Computed values

Compound	Space group	System	Functional	Magnetic moment [μB/atom]
Nb2MnSe4	#12	spin-polarized, FM	DFT-PBEsol	0.61
Pd2Co3Ni2	R3m	-1% biaxial strain in the (11-20) plane	DFT-PBEsol	1.04
Co4RhNi	#187	-	vdW-DF	1.30
Sm2ZnSi	#123	-	DFT-r2SCAN	2.92
LaMnNP	#129	ε_biax = -1.5% in the (001) plane	DFT-r2SCAN	0.47
BaRuPtO6	#163	-	TM	0.22
NaTiHfTe4	#8	using the NaCrHfTe4 cell parameters	HISS	0.14
HfZrMoSe6	#149	-	OFR2	0.22